WCo5 [P6_3/mmc]; r²SCAN; E_f 0.16 eV per atom
CaNi4Ge2 [I4/mcm]; r²SCAN; G 39 GPa; Young's modulus 107 GPa
Pb2HfO6 [P4_2/mnm]; r2SCAN+rVV10; net spin moment 0.00 μ_B/atom
Ca4Lu2O7 [P-1]; HSE; calculated Eg^dir 5.87 eV
KLiAgSbS4 [I-4], (001) face; r2SCAN+rVV10; surface energy σ 0.40 J m-2
ThAl4C4 [I4/m]; r2SCAN+rVV10; volume 12.5 Å3/atom
LaRhGe [P4/nmm]; r²SCAN; G 34 GPa; Young's modulus 87 GPa
Ti4AgGa7Al4 [P4/mmm], (111) surface; r²SCAN; surface energy σ 1.32 J m-2
γ′-Cu3Al; r2SCAN+rVV10; G 55 GPa; Young's modulus 148 GPa [observed: Cu3Al (bcc, Im-3m): Young's modulus 81.4 GPa (polycrystal, 873 K)]
Ta7Se2S [P4/nmm]; r2SCAN+rVV10; incompressibility 93 GPa
LiGdH2O [Pnma], (001) face; r²SCAN; surface energy σ 0.78 J m-2
Sc3GaAs4 [P-43m], neutral vacant gallium site; r²SCAN; total magnetic moment change ΔM upon vacancy formation 0.00 μB